Within DFT-r2SCAN, a neutral Si-site vacancy (V$_\text{Si}$) (site 3 of 9) in ordered Ge$_{0.25}$Si$_{0.75}$ (Pm) (24-site supercell) is found to have an average outward breathing displacement of the defect's nearest neighbours of -0.048 Å and a largest host-atom relaxation distance of 0.234 Å.
A neutral C-site vacancy (V$_\text{C}$) (next to 4 Nb) in NbSiC$_{2}$ (P3m1) (32-site supercell) was studied in DFT (LDA), where its average outward breathing displacement of the defect's nearest neighbours equals -0.197 Å and its largest host-atom relaxation distance equals 0.276 Å.
Within DFT-PBE, neutral Nb on the Ta site (Nb$_\text{Ta}$) in TaNbC (P3m1) (27-site supercell) is found to have an average outward breathing displacement of the defect's nearest neighbours of 0.007 Å and a largest host-atom relaxation distance of 0.007 Å.
Within DFT-r2SCAN, neutral Ag on the Au site (Ag$_\text{Au}$) in sylvanite (AuAgTe$_{4}$) (24-site supercell) is found to have an average outward breathing displacement of the defect's nearest neighbours of 0.039 Å and a largest host-atom relaxation distance of 0.041 Å.